Simulation summary

| Crystal | Space group | Method | Incompressibility [GPa] |
|---|---|---|---|
| MoTi2N3 (molybdenum titanium nitride) | P-3m1 | PBE | 296 |